DFT results

formula	symmetry	functional	result
BaPdZnIn	R3m	DFT (r2SCAN)	ε2^inter(3 eV) 4.2; ε2^inter(5 eV) 4.8
SrRhSb2	Cmcm	r2SCAN+rVV10	ε2^inter(0.5 eV) 61; ε2^inter(0.75 eV) 36; ε2^inter(1 eV) 24; ε2^inter(1.25 eV) 15; ε2^inter(1.5 eV) 14; ε2^inter(2 eV) 14
Cu4Au5Ga	P4/mmm	DFT (r2SCAN)	ε2^inter(3 eV) 7.5; ε2^inter(5 eV) 5.0
MgHfCo4	F-43m	DFT (r2SCAN)	ε2^inter(0.5 eV) 65; ε2^inter(0.75 eV) 77; ε2^inter(1 eV) 56; ε2^inter(1.25 eV) 48; ε2^inter(1.5 eV) 26; ε2^inter(2 eV) 21
YAg2Ge2	I4/mmm	DFT (r2SCAN)	ε2^inter(0.5 eV) 14; ε2^inter(0.75 eV) 44; ε2^inter(1 eV) 43; ε2^inter(1.25 eV) 27; ε2^inter(1.5 eV) 19; ε2^inter(2 eV) 14
Zn8GaAl6	P-3	DFT (r2SCAN)	ε2^inter(0.5 eV) 184; ε2^inter(0.75 eV) 138; ε2^inter(1 eV) 118; ε2^inter(1.25 eV) 90; ε2^inter(1.5 eV) 55; ε2^inter(2 eV) 25
YSn3	Amm2	DFT (r2SCAN)	ε2^inter(3 eV) 14; ε2^inter(5 eV) 6.2
CeZn11	I4_1/amd	DFT (r2SCAN)	ε2^inter(0.5 eV) 79; ε2^inter(0.75 eV) 53; ε2^inter(1 eV) 39; ε2^inter(1.25 eV) 42; ε2^inter(1.5 eV) 49; ε2^inter(2 eV) 36
nickel disilicide	Fm-3m	DFT (r2SCAN)	ε2^inter(3 eV) 30; ε2^inter(5 eV) 13
Sc4NiIr2	R-3m	DFT (r2SCAN)	ε2^inter(3 eV) 10; ε2^inter(5 eV) 11
Sc5Ru4Pd	P4/mmm	DFT (r2SCAN)	ε2^inter(0.5 eV) 56; ε2^inter(0.75 eV) 23; ε2^inter(1 eV) 15; ε2^inter(1.25 eV) 11; ε2^inter(1.5 eV) 11; ε2^inter(2 eV) 11
Ba2Al7Sn	P-4m2	DFT (r2SCAN)	ε2^inter(0.5 eV) 22; ε2^inter(0.75 eV) 26; ε2^inter(1 eV) 25; ε2^inter(1.25 eV) 25; ε2^inter(1.5 eV) 27; ε2^inter(2 eV) 30
ScPt5Ge	P4/mmm	DFT (r2SCAN)	ε2^inter(3 eV) 20; ε2^inter(5 eV) 9.9
Sc6Zn23Ge	Fm-3m	DFT (r2SCAN)	ε2^inter(0.5 eV) 103; ε2^inter(0.75 eV) 74; ε2^inter(1 eV) 49; ε2^inter(1.25 eV) 32; ε2^inter(1.5 eV) 23; ε2^inter(2 eV) 22
Sr2CaPt4Sb3	P-4m2	DFT (r2SCAN)	ε2^inter(0.5 eV) 35; ε2^inter(0.75 eV) 22; ε2^inter(1 eV) 22; ε2^inter(1.25 eV) 18; ε2^inter(1.5 eV) 14; ε2^inter(2 eV) 9.2
BaAg5Al2	Immm	DFT (r2SCAN)	ε2^inter(0.5 eV) 74; ε2^inter(0.75 eV) 52; ε2^inter(1 eV) 43; ε2^inter(1.25 eV) 30; ε2^inter(1.5 eV) 19; ε2^inter(2 eV) 9.6